orthorhombic Sn₂HfGeO₈ in Cmmm, no. 65 / HSE06 hybrid DFT / calculated minimum direct band gap 3.713 eV / reciprocal of the direction-averaged inverse hole effective mass 1.605 m_0
orthorhombic Cu₂GeSeTe₂ in Cmc2₁, no. 36 / HSEsol (remark: doubtful) / calculated maximum bandgap in the neighbourhood of the Fermi energy 0.473 eV / calculated E_LUMO − E_HOMO 0.473 eV
ilmenite-type TiNiO₃, Ir on the Ni site (Ir_Ni), 1 in 8 / r2SCAN meta-GGA / substitution energy E_sub 3.2 eV
monoclinic HfPbO₃(110) in C2/m, no. 12, 7.5 Å film / PET-MAD-S 1.6 (machine-learned potential) / specific surface energy 0.6 J/m^2
orthorhombic Ni₂Y₃Si₂(100) in Immm, no. 71, 10.0 Å film / r2SCAN+rVV10 / N(E) within ~0.2 eV of EF 0.796 states/eV per atom
tetragonal W₁₁V₅ in P4/mmm, no. 123, neutral vacant W site (Va_W) (site 1 of 4), 32-atom cell / DFT (PBEsol) / N(E) within ~0.4 eV of EF 0.661 states/eV per atom
hexagonal NiY₆Ge₂ in P-62m, no. 189 / DFT (PBEsol) / θD^el 255.7 K
cubic NiTi₂ in Fd-3m, no. 227 / rev-vdW-DF2 / N(E) within ~0.4 eV of EF 1.483 states/eV per atom
trigonal Pt₄TiSe₈Te₂ in P3m1, no. 156, neutral Te-on-Pt antisite defect (Te_Pt) (site 3 of 4), 45-atom cell / rVV10 (remark: doubtful: the average over energy may be far from the value at the Fermi level itself, and can even change the other way) / N(E) within ~0.4 eV of EF 0.440 states/eV per atom
monoclinic Co₂P₂O₇(010) in P2₁/c, no. 14, 4.8 Å film / r2SCAN meta-GGA (remark: not the ground state) / maximum local spin moment 2.612 μ_B
CdZnS2 in P-4m2, (100) surface, 13.8 Å film / r2SCAN+SOC (remark: doubtful: it includes the strain energy of another functional's geometry) / specific surface energy 0.5 J/m^2
Ge3Si in Pmc21, Al substituting for Ge (site 3 of 3), 1 in 24 / PET-MAD-S 1.6 (machine-learned potential) / substitution energy E_sub 0.2 eV
tetragonal Au₃Cu₅Sc₂Ca₆ in I4mm, no. 107 / WC (remark: doubtful: it includes the strain energy of another functional's geometry) / mixing enthalpy with respect to P4/mmm Ca₃ScAu₄ and P4/mmm Ca₃ScCu₄ 0.210 meV per atom
rhombohedral Al₂Ga₅N₇ in R3m, no. 160, In on the Ga site (In_Ga) (site 1 of 5), 5% In / HSE06 hybrid DFT / calculated maximum bandgap in the neighbourhood of the Fermi energy 3.277 eV / calculated E_LUMO − E_HOMO 3.277 eV
tetragonal Pt₈V in I4/mmm, no. 139, Ge on the Pt site (Ge_Pt) (next to 10 Pt and 2 V), 1 in 24 / r2SCAN meta-GGA (remark: doubtful: it includes the strain energy of another functional's geometry) / substitution energy E_sub -0.3 eV
tetragonal Zn₃Cu₂Ta in P4/mmm, no. 123, neutral Cu-on-Ta antisite defect (Cu_Ta), 24-atom cell, from the pure elements / DFT-LDA (remark: doubtful: it includes the strain energy of another functional's geometry) / ΔEf 1.1 eV
orthorhombic SnSi₃(010) in Imm2, no. 44, 19.8 Å film, hydrogen-capped / N12-SX / VBM depth below vacuum 4.5 eV
orthorhombic GaSc₃N₄ in Cmmm, no. 65, Si on the N site (Si_N) (next to 2 Ga and 4 Sc), 25% Si / r2SCAN meta-GGA / a 6.603 angstrom / length of lattice vector b 10.27 angstrom / unit cell dimension c 3.182 angstrom / average distance from the impurity site to the 6 nearest atoms 2.643 angstrom / relative variation of the volume per atom 21.24 %
Cd3Zn2S2Se3 in R3m, Te substituting for S (next to 3 Cd and 1 Zn), 12.5% Te / r2SCAN meta-GGA / a 4.139 angstrom / unit cell dimension c 51.36 angstrom / average distance from the impurity site to the 4 nearest atoms 2.698 angstrom / relative variation of the volume per atom 1.834 %
Ca2NiWO6 in P21/c, S substituting for O (site 3 of 3), 1 in 24 / DFT (PBEsol) / net spin magnetic moment per cell 8 μ_B / maximum local spin moment 1.565 μ_B
K2CdCl2Br2 in I4/mmm / HSE06 hybrid DFT / a 5.251 angstrom / unit cell dimension c 16.48 angstrom / calculated density 3.079 g/cc / mean distance to the closest neighbouring atom 2.846 angstrom / average nearest-neighbor distance around K (CN = 9) 3.559 angstrom
orthorhombic Sn₄SiGe₃ in Pmm2, no. 25, neutral vacant Sn site (Va_Sn) (site 4 of 4), 32-atom cell / HSE06 hybrid DFT / N(E) within ~0.4 eV of EF 0.178 states/eV per atom
rhombohedral Pd₂Te₃ in R-3, no. 148, neutral vacant Pd site (Va_Pd) (8-fold site), 40-atom cell, Pd-rich / PET-MAD-S 1.6 (machine-learned potential) / ΔEf 0.5 eV
hexagonal PdY₂As₂(11-20) in P6₃mc, no. 186, 8.5 Å film / DFT (PBEsol) / EA 3.7 eV
monoclinic MoW₈Nb₂ in C2/m, no. 12 / PET-MAD-S 1.6 (machine-learned potential) / enthalpy of formation 0.0 eV atom⁻¹
FeCo2Pt3Ni2 in P4mm, (110) surface, 5.7 Å film / EAM (force field) / specific surface energy 2.4 J/m^2
tetragonal GaIr₂Ta in I4/mmm, no. 139 / DFT (PBEsol) / θD^el 304.8 K
orthorhombic CoGeTe in Pbca, no. 61, neutral Te-on-Co antisite defect (Te_Co), 24-atom cell / DFT-LDA (remark: doubtful) / net spin magnetic moment per cell 0.000 μ_B / maximum local spin moment 0.000 μ_B
Pd5Ni7, (100) film, about 12 Å thick ({10-12} on the underlying hexagonal axes), with Fe for the outermost Pd / DFT (PBEsol) / N(E) within ~0.2 eV of EF 1.495 states/eV per atom / spin polarization near EF -77.21 % / maximum local spin moment 3.018 μ_B
trigonal Zr₄S₂Se₅Te in P3m1, no. 156 / r2SCAN meta-GGA / N(E) within ~0.4 eV of EF 0.217 states/eV per atom
CdHg2ZnTe4 in P-4m2, Ga substituting for Cd, 1 in 4 / r2SCAN meta-GGA / a 4.550 angstrom / unit cell dimension c 12.97 angstrom / average distance from the impurity site to the 4 nearest atoms 2.709 angstrom / relative variation of the volume per atom -0.062 %
orthorhombic Cu₅Pt₅Ba₂ in Pmmm, no. 47, neutral vacant Pt site (Va_Pt) (next to 4 Cu and 4 Pt), 24-atom cell, from the pure elements / PET-OMat-S (machine-learned potential) / ΔEf 1.6 eV